First-principles data

[GGA-PBEsol] Sc3Ru2Ge3 (Cmcm): crystal density = 6.66 g/cc, density of states at the Fermi level = 0.42 per eV per atom
[r2SCAN+rVV10] PbGe4SiTe6 (P3m1): crystal density = 6.41 g/cc, decomposition energy ΔE_d (compound minus competing phases) = 88 meV atom⁻¹, cohesive energy E_c = 3.32 eV/atom
[r²SCAN] RbGeF3 (Amm2): crystal density = 3.78 g/cc, decomposition energy ΔE_d (compound minus competing phases) = 148 meV atom⁻¹, cohesive energy E_c = 4.01 eV/atom
[r2SCAN+rVV10] La3Y (Pm-3m): crystal density = 5.94 g/cc, decomposition energy ΔE_d (compound minus competing phases) = 26 meV atom⁻¹, cohesive energy E_c = 4.23 eV/atom, density of states at the Fermi level = 1.26 per eV per atom
[r2SCAN+rVV10] PbBi2O4 (Cmc21): crystal density = 9.25 g/cc, decomposition energy ΔE_d (compound minus competing phases) = 8 meV atom⁻¹, cohesive energy E_c = 4.12 eV/atom
[r²SCAN] antiperovskite InLu3N: crystal density = 10.75 g/cc, decomposition energy ΔE_d (compound minus competing phases) = -67 meV atom⁻¹, cohesive energy E_c = 5.18 eV/atom, density of states at the Fermi level = 0.37 per eV per atom
[r2SCAN+D4] mercury zirconium chloride (Hg2ZrCl5) (I4/m): crystal density = 4.70 g/cc, decomposition energy ΔE_d (compound minus competing phases) = 84 meV atom⁻¹, density of states at the Fermi level = 0.06 per eV per atom
[r²SCAN] MoBe2C2 (P63/mmc): crystal density = 5.67 g/cc, decomposition energy ΔE_d (compound minus competing phases) = -1 meV atom⁻¹, cohesive energy E_c = 5.92 eV/atom, density of states at the Fermi level = 0.01 per eV per atom
[r2SCAN+rVV10] SnTlTeBr (R3m): crystal density = 6.42 g/cc, decomposition energy ΔE_d (compound minus competing phases) = 48 meV atom⁻¹, cohesive energy E_c = 3.00 eV/atom
[r2SCAN+rVV10] rubidium calcium iodide (RbCaI3) (Pnma): crystal density = 4.12 g/cc, decomposition energy ΔE_d (compound minus competing phases) = -18 meV atom⁻¹, cohesive energy E_c = 3.30 eV/atom
[r2SCAN+D4] nitronium nitrate (nitrogen(V) oxide): crystal density = 2.21 g/cc, decomposition energy ΔE_d (compound minus competing phases) = 37 meV atom⁻¹ [expt.: density = 2 g/cm³ (hexagonal, 291 K)]
[r²SCAN] ordered InSe0.5S0.5 (P4/mmm): crystal density = 5.94 g/cc, decomposition energy ΔE_d (compound minus competing phases) = 161 meV atom⁻¹, cohesive energy E_c = 3.10 eV/atom, density of states at the Fermi level = 0.44 per eV per atom
[r²SCAN] cubic ZrO2 (Fm-3m): crystal density = 6.22 g/cc, decomposition energy ΔE_d (compound minus competing phases) = 57 meV atom⁻¹ [expt.: density = 5.89 g/cm³ (cubic, single crystal, synthetic gem cubic zirconia)]
[r2SCAN+rVV10] YAgSe2 (R-3m): crystal density = 6.20 g/cc, cohesive energy E_c = 4.62 eV/atom [expt.: YAgSe2 (orthorhombic, AgErSe2 type, P212121): density = 5.79 g/cm³ (X-ray density)]
[r2SCAN+rVV10] GaLiTeCl2 (Pmn2_1): crystal density = 3.47 g/cc, decomposition energy ΔE_d (compound minus competing phases) = 51 meV atom⁻¹, cohesive energy E_c = 3.28 eV/atom
[r2SCAN+rVV10] SnN2H4 (Cmc2_1): crystal density = 3.41 g/cc, decomposition energy ΔE_d (compound minus competing phases) = 84 meV atom⁻¹, cohesive energy E_c = 3.40 eV/atom